First-principles data

Formula, Space group, Case, Method, Remark, Result
GaAl3As3Sb, Cm, -, TPSSh, -, calculated smallest direct gap 1.641 eV
Rh2CuPb, Fm-3m, -, PET-MAD-S 1.6 (machine-learned potential), without LO-TO splitting, ω_max(Γ) 186 cm⁻¹
BeZn2STe2, P6_3mc, -, HSE06, -, average volume per atom 23.7 Å^3/atom
CoAgTe4, P2/m, pressurized to 1.5 GPa, r2SCAN, -, lattice parameter a 5.194 Å; lattice constant b 3.941 Å; unit cell dimension c 7.299 Å; density ρ 7.531 g/cm3; mean nearest-neighbour distance 2.591 Å; min. Co–1NN distance 2.543 Å
SrCaAg2Au2Si4, C222, -, r2SCAN, -, density ρ 7.266 g/cm3; mean nearest-neighbour distance 2.618 Å; lattice parameter a 6.153 Å; lattice constant b 10.32 Å; unit cell dimension c 6.118 Å; average Au-site bond length (4 nearest neighbors) 2.591 Å
CsRb2GaF6, P-1, -, PBEsol, -, calculated energy band gap 5.76 eV
Pd2Ag2Zn, I4/mmm, -, SCAN, -, mean density of states in a window of roughly ±0.2 eV centred on EF 0.235 states/eV per atom
YNi2GeP, I4mm, using the YRu2GeP cell parameters, LAK, -, mean density of states in a window of roughly ±0.2 eV centred on EF 0.438 states/eV per atom